Computed values

HSE06 run on RbF·H2O (Pnma) finished: electronic permittivity = 1.97, refractive index = 1.40, birefringence = 0.029, reflectance below the gap = 0.028, electronic polarisability = 4.03 Å³ per formula unit
r²SCAN run on CaMg6ZnO8 (P4/mmm), at 300 K finished: lattice thermal conductivity = 9.1 W/(m K), isotopically pure lattice thermal conductivity = 9.3 W/(m K), lattice thermal conductivity in 100 nm grains = 5.4 W/(m K), lattice thermal diffusivity = 2.8 mm²/s, isochoric heat capacity = 3.22 MJ/(m³ K), heat capacity weighted anharmonic linewidth percent of frequency = 2.7
r²SCAN run on Ge2SiO6 (C2/c) finished: highest polar longitudinal frequency = 1094 cm-1
r²SCAN + SOC run on calcium magnesium arsenide Ca2MgAs2 (Cmc21), conduction-band electrons finished: highest power factor over relaxation time (300 K) = 4.7 ×10¹⁰ W/(m K² s), highest power factor over relaxation time (600 K) = 14 ×10¹⁰ W/(m K² s), highest power factor over relaxation time (900 K) = 26 ×10¹⁰ W/(m K² s)
r²SCAN + SOC run on CdZnSi2P4 (I-4) finished: undoped Seebeck coefficient (900 K) = -282 μV/K
r²SCAN run on KYbSiS4 (P21), 300 K finished: lattice thermal conductivity (a) = 1.4 W/(m K), lattice thermal conductivity (b) = 1.1 W/(m K), lattice thermal conductivity (c) = 0.62 W/(m K)
r²SCAN run on double perovskite Ba2YIrO6 finished: nearest neighbours (Ir–O) = 1.96 Å, nearest neighbours (Y–O) = 2.21 Å, nearest neighbours (Ba–O) = 2.96 Å
r²SCAN+U run on tantalum vanadium oxide TaV2O6 (Amm2) finished: rms displacement at 298 K (O, a) = 0.067 Å, rms displacement at 298 K (O, b) = 0.073 Å, rms displacement at 298 K (O, c) = 0.073 Å
r²SCAN run on calcium yttrium arsenide Ca3YAs3 (P213), 300 K finished: frequency below which heat is carried in 100 nm grains (50%) = 60 cm-1, frequency below which heat is carried in 100 nm grains (90%) = 174 cm-1
r²SCAN+U+rVV10 and HSE06 run on MnRe2O8 (C2/m) finished: electronic permittivity = 3.28, ionic permittivity = 2.51, refractive index = 1.81, birefringence = 0.100, reflectance below the gap = 0.083, electronic polarisability = 16.5 Å³ per formula unit
r²SCAN run on AlSnO(BO3) (Pnma) finished: static dielectric constant = 12
PBEsol + SOC run on half-Heusler MgPdSb (F-43m) finished: resistivity rise at 300 K = 0.35 % per K, resistivity at 77 K = 1.9 μΩ cm, resistivity of 8nm wire along best of three axes at 300 K = 23 μΩ cm, current weighted mean free path at 300 K = 11 nm, Drude lifetime at 300 K = 13 fs, electronic thermal conductivity by Wiedemann Franz at 300 K = 68 W/(m K)